{"compound": "PbHgS2", "space_group": "R3m", "system": "As replacing S (As_S) (3-fold site), 25% As-doped", "method": "rev-vdW-DF2", "calculated gap between filled and empty levels [eV]": 0.000}
{"compound": "SiGe7", "space_group": "Cmm2", "system": "neutral Si interstitial, under -1% of biaxial strain in the (110) plane, 32-atom cell", "method": "GFN1-xTB (tight binding)", "calculated gap between filled and empty levels [eV]": 0.000}
{"compound": "K2PdBr4", "space_group": "P4/mmm", "method": "PBE0@PBE", "calculated gap between filled and empty levels [eV]": 3.317}
{"compound": "WMoO6", "space_group": "P4/nmm", "method": "WC", "calculated gap between filled and empty levels [eV]": 0.134}
{"compound": "Al2AsP", "space_group": "P-4m2", "system": "neutral Al-on-As antisite, 32-atom cell", "method": "DFT (PBE)", "calculated gap between filled and empty levels [eV]": 0.000}
{"compound": "W3MoSe4Te4", "space_group": "Pm", "system": "neutral Mo-on-W antisite (next to 2 Se, 4 Te and 2 W), 24-atom cell", "method": "DFT (r2SCAN)", "calculated gap between filled and empty levels [eV]": 0.000}
{"compound": "In2Ga3N5", "space_group": "R3m", "system": "Sn replacing In (Sn_In) (site 1 of 2), 25% Sn-doped", "method": "DFT (PBE)", "calculated gap between filled and empty levels [eV]": 0.000}
{"compound": "wurtzite SiC", "system": "Sb replacing Si (Sb_Si), 25% Sb doping, -0.75% biaxial strain in the (0001) plane", "method": "DFT (LDA)", "calculated gap between filled and empty levels [eV]": 0.000}
{"compound": "ZnSnSb2", "space_group": "I-42d", "system": "Ag replacing Zn (Ag_Zn), 25% Ag-doped", "method": "PW91", "calculated gap between filled and empty levels [eV]": 0.000}
{"compound": "Ga5AlN4As2", "space_group": "P3m1", "method": "LAK", "calculated gap between filled and empty levels [eV]": 0.000}
{"compound": "InGaSeTe", "space_group": "P3m1", "method": "HSE06@PBE", "remark": "doubtful: the step to a band edge, which was taken from another method's bands, may not hold here", "calculated gap between filled and empty levels [eV]": 0.000}
{"compound": "InGa3Se2S2", "space_group": "P3m1", "system": "neutral S-site vacancy (V_S) (next to 3 Ga), 32-atom supercell", "method": "HSEsol", "calculated gap between filled and empty levels [eV]": 0.715}
{"compound": "In2Ga2Se3Te", "space_group": "P3m1", "method": "vdW-DF-cx", "calculated gap between filled and empty levels [eV]": 0.152}
{"compound": "anti-ReO3 Cu3N", "system": "O replacing N (O_N), 1 in every 8 substituted", "method": "DFT (PBEsol)", "calculated gap between filled and empty levels [eV]": 0.000}
{"compound": "ZnCdGeSiO6", "space_group": "R3", "system": "Cu replacing Cd (Cu_Cd), 1 in every 4 substituted", "method": "hybrid DFT (HSE06)", "calculated gap between filled and empty levels [eV]": 2.961, "net spin moment of the cell [μB]": 1, "largest spin moment on one atom [μB]": 0.801}
{"compound": "ZrSnSe4", "space_group": "P-3m1", "system": "In replacing Sn (In_Sn), 1 in every 4 substituted", "method": "hybrid DFT (HSE06)", "remark": "doubtful: the step to a band edge, which was taken from another method's bands, may not hold here", "calculated gap between filled and empty levels [eV]": 0.000}